Simulation summary

DFT (r2SCAN) gives ordered In0.75Ga0.25 [Cmcm] a width of hyperbolic range of 0.00 eV and a mean interband ε2 from 800 to 2500 nm of 85.
DFT (r2SCAN) gives Ho1 Ir1 [Pm-3m] a nearest neighbours (Ho–Ir) of 2.93 Å.
hybrid DFT (HSE06) gives hexagonal Na3P a calculated band gap of 1.1 eV.
DFT (r2SCAN) gives Nb2 Ta2 Ti4 W1 [P-1] an interband ε2 (0.5 eV) of 124, an interband ε2 (0.75 eV) of 79, an interband ε2 (1 eV) of 52, an interband ε2 (1.25 eV) of 33, an interband ε2 (1.5 eV) of 22 and an interband ε2 (2 eV) of 14.